DFT results

crystal & system & method & remark & Si 2p3/2 core-level binding energy (CLBE, from the surface's pre-adsorption vacuum level, aligned to one measured peak) [eV] & Si 2p3/2 relative binding energy (substrate line set to zero) [eV] \\
\hline
bare Si(100), with buckled dimers (p(2×2)) & Si atom (in Cl5Si2; bonded to 3 Cl and Si) of reacted Si2Cl6 (split into Cl5Si2 (on Si) and Cl (on Si)), coverage 0.85 per nm² & HSE06 ΔSCF on r2SCAN+rVV10 geometries & its lab check passed, but had no case like this; other products may be lower & 107.98 & 3.68 \\